Computed values

1. triclinic Ba₂PN₃ (space group P1̄): r2SCAN meta-GGA nearest-neighbour P–N distance 1.62 Å, nearest-neighbour Ba–N distance 2.70 Å